DFT results

Formula	System	Theory	Remark	Initial-state chemical shift of the Zn 1s binding energy from its mean in the defect-free film [eV]	Change in the atom's initial-state Zn 1s binding energy on introducing the defect [eV]
a-InGaZnO₄ cooled at a rate of 270 × 10¹² K/s	Zn atom (bonded to 4 O and 1 H; to 4 O without the defect; 1.82 Å from the defect) at interstitial H (charge -1; as H on metal; nearest metals Ga at 1.7 Å, Zn at 1.8 Å, Zn at 2.6 Å, In at 3.0 Å and Ga at 3.1 Å)	r²SCAN	not checked against measurements; a learned potential made the glass; usually not the lowest form at this charge; without the cell's charged background, about 0.2 eV higher per unit of positive charge; with the core hole its sign may differ	-0.27	-0.03
amorphous In-Zn-O with In:Zn = 1:3	Zn atom (bonded to 4 O; 3.63 Å from the defect) at interstitial H (charge -1; as H on metal; nearest metals Zn at 1.7 Å, In at 1.9 Å, Zn at 2.6 Å, Zn at 2.8 Å and Zn at 3.2 Å)	r²SCAN	not checked against measurements; a learned potential made the glass; usually not the lowest form at this charge; without the cell's charged background, about 0.2 eV higher per unit of positive charge; with the core hole its sign may differ	-0.18	-0.04
amorphous In-Ga-Zn oxide (In:Ga:Zn = 1:1:4)	Zn atom (bonded to 5 O; to 4 O without the defect; 3.84 Å from the defect) at an O vacancy (charge 0; the missing O was bonded to 1 In, 1 Ga and 1 Zn; nearest metals Ga at 1.4 Å, Zn at 1.5 Å, In at 2.8 Å, Ga at 3.3 Å and Zn at 3.5 Å)	r²SCAN	not checked against measurements; a learned potential made the glass; with the core hole its sign may differ	0.11	-0.28
amorphous In-Ga-Zn oxide (In:Ga:Zn = 3:1:2)	Zn atom (bonded to 5 O; to 4 O without the defect; 3.55 Å from the defect) at interstitial H (charge -1; as H on metal; nearest metals Ga at 1.6 Å, Zn at 2.1 Å, In at 3.1 Å, Zn at 3.2 Å and In at 3.3 Å)	r²SCAN	not checked against measurements; a learned potential made the glass; usually not the lowest form at this charge; includes a lasting rearrangement of the glass; without the cell's charged background, about 0.2 eV higher per unit of positive charge; with the core hole its sign may differ	0.09	-0.58
amorphous phase of In-Ga-Zn-O with 1:3:2 cation stoichiometry	Zn atom (bonded to 4 O; 3.50 Å from the defect) at an O vacancy (charge +2; the missing O was bonded to 1 In, 1 Ga and 1 Zn; nearest metals Zn at 2.4 Å, In at 2.9 Å, Ga at 3.2 Å, Ga at 3.3 Å and Ga at 3.4 Å)	r²SCAN	not checked against measurements; a learned potential made the glass; without the cell's charged background, about 0.2 eV higher per unit of positive charge; with the core hole its sign may differ	0.10	0.18
amorphous In-Ga-Zn oxide (In:Ga:Zn = 4:2:3)	Zn atom (bonded to 5 O; 3.89 Å from the defect) at an O vacancy holding two H (charge 0; as two H on metals; the missing O was bonded to 3 In; nearest metals In at 2.0 Å, In at 2.2 Å, In at 2.3 Å, Ga at 3.0 Å and Zn at 3.1 Å)	r²SCAN	not checked against measurements; a learned potential made the glass; with the core hole its sign may differ	-0.15	-0.16
amorphous Ga-Zn-O with Ga:Zn = 1:1	Zn atom (bonded to 5 O; to 4 O without the defect; 3.53 Å from the defect) at interstitial H (charge -1; as a hydroxyl; nearest metals Zn at 2.5 Å, Ga at 2.6 Å, Zn at 2.6 Å, Zn at 2.6 Å and Zn at 2.6 Å)	r²SCAN	not checked against measurements; a learned potential made the glass; it may ionize in a larger cell; metals trap two of the electrons, and in HSE06 such forms are almost never as stable as charge +1; includes a lasting rearrangement of the glass; without the cell's charged background, about 0.2 eV higher per unit of positive charge; with the core hole its sign may differ	-0.11	0.04
amorphous phase of In-Ga-Zn-O with 2:1:3 cation stoichiometry	Zn atom (bonded to 4 O; to 5 O without the defect; 2.44 Å from the defect) at an O vacancy holding two H (charge +2; as one H on metal and a hydroxyl; the missing O was bonded to 1 In and 2 Zn; nearest metals Zn at 1.9 Å, In at 2.2 Å, Zn at 2.4 Å, In at 3.1 Å and Zn at 3.6 Å)	r²SCAN	not checked against measurements; a learned potential made the glass; without the cell's charged background, about 0.2 eV higher per unit of positive charge; with the core hole its sign may differ	0.42	0.97
amorphous In-Ga-Zn oxide (In:Ga:Zn = 1:3:6)	Zn atom (bonded to 4 O; 3.94 Å from the defect) at an O vacancy (charge 0; the missing O was bonded to 2 Ga and 1 Zn; nearest metals Ga at 1.3 Å, Ga at 1.3 Å, Zn at 3.0 Å, Zn at 3.0 Å and Zn at 3.5 Å)	r²SCAN	not checked against measurements; a learned potential made the glass; includes a lasting rearrangement of the glass; with the core hole its sign may differ	-0.01	0.08
amorphous phase of In-Ga-Zn-O with 2:1:1 cation stoichiometry	Zn atom (bonded to 4 O; 2.55 Å from the defect) at interstitial H (charge +1; as a hydroxyl; nearest metals Zn at 2.5 Å, In at 2.7 Å, In at 2.8 Å, In at 3.2 Å and In at 3.2 Å)	r²SCAN	not checked against measurements; a learned potential made the glass; without the cell's charged background, about 0.2 eV higher per unit of positive charge; with the core hole its sign may differ	0.10	0.10
amorphous In-Zn oxide (In:Zn = 1:1)	Zn atom (bonded to 4 O; 2.46 Å from the defect) at interstitial H (charge +1; as a hydroxyl; nearest metals Zn at 2.5 Å, In at 2.6 Å, In at 2.6 Å, Zn at 2.6 Å and Zn at 2.9 Å)	r²SCAN	not checked against measurements; a learned potential made the glass; includes a lasting rearrangement of the glass; without the cell's charged background, about 0.2 eV higher per unit of positive charge; with the core hole its sign may differ	0.19	0.12
amorphous In-Ga-Zn oxide (In:Ga:Zn = 5:1:6)	Zn atom (bonded to 4 O; 3.09 Å from the defect) at an O vacancy holding one H (charge -1; as H on metal; the missing O was bonded to 1 In and 3 Zn; nearest metals Zn at 1.6 Å, Zn at 1.8 Å, In at 2.0 Å, Zn at 2.2 Å and Zn at 3.1 Å)	r²SCAN	not checked against measurements; a learned potential made the glass; it may ionize in a larger cell; metals trap two of the electrons, and in HSE06 such forms are almost never as stable as charge +1; without the cell's charged background, about 0.2 eV higher per unit of positive charge; with the core hole its sign may differ	-0.20	-0.09
amorphous In-Zn-O with In:Zn = 1:2	Zn atom (bonded to 4 O; 3.37 Å from the defect) at an O vacancy (charge +2; the missing O was bonded to 2 In and 2 Zn; nearest metals In at 2.2 Å, Zn at 2.3 Å, Zn at 2.4 Å, In at 2.6 Å and Zn at 3.4 Å)	r²SCAN	not checked against measurements; a learned potential made the glass; includes a lasting rearrangement of the glass; without the cell's charged background, about 0.2 eV higher per unit of positive charge; with the core hole its sign may differ	-0.07	0.18
amorphous Ga-Zn oxide (Ga:Zn = 1:5)	Zn atom (bonded to 3 O; 3.43 Å from the defect) at interstitial H (charge -1; as H on metal; nearest metals Zn at 1.7 Å, Zn at 1.8 Å, Zn at 2.6 Å, Zn at 3.3 Å and Zn at 3.3 Å)	r²SCAN	not checked against measurements; a learned potential made the glass; usually not the lowest form at this charge; without the cell's charged background, about 0.2 eV higher per unit of positive charge; with the core hole its sign may differ	0.74	0.09
amorphous In-Zn-O with In:Zn = 1:5	Zn atom (bonded to 4 O; 3.16 Å from the defect) at an O vacancy (charge +2; the missing O was bonded to 2 In and 2 Zn; nearest metals In at 1.8 Å, Zn at 2.2 Å, Zn at 2.5 Å, In at 2.9 Å and Zn at 3.2 Å)	r²SCAN	not checked against measurements; a learned potential made the glass; without the cell's charged background, about 0.2 eV higher per unit of positive charge; with the core hole its sign may differ	-0.41	0.02